elpasolite Rb2NaTiF6: calculated and measured properties

Lattice constant a: lab: 8.53 Å (cubic elpasolite) | calculated: r²SCAN 8.491 Å